At the r2SCAN level, ScIrCuIn [F-43m, No. 216] shows a formation energy of -0.5 eV/atom.
According to r2SCAN, Pd4AuS [C2/c, No. 15] has a formation energy of -0.1 eV/atom.